## ferroelectric Pca2_1 Hf0.5Zr0.5O2(111) film sandwiched between Ru(0001) electrodes under short-circuit conditions, 6 cation planes thick, ordered alloy, hcp Ru strained to fit the film, abrupt single-domain model, polarization counted from cubic fluorite, with 1/4 O removed for each outermost cation at its top interface, polarized toward the top interface
r²SCAN+rVV10 results
remark: not checked against measurements
n-type Schottky barrier shift at the top interface with respect to the stoichiometric case: -0.16 eV

## ferroelectric Pca2_1 Hf0.5Zr0.5O2(001) film sandwiched between Mo(110) electrodes under short-circuit conditions, 8 cation planes thick, ordered alloy, bcc Mo strained to fit the film, abrupt single-domain model, polarization counted from cubic fluorite, with 1 O added for each outermost cation at its top interface, polarized away from the top interface
TASK on r²SCAN+rVV10 geometries results
remark: not checked against measurements
n-type Schottky barrier shift at the top interface with respect to the stoichiometric case: 0.42 eV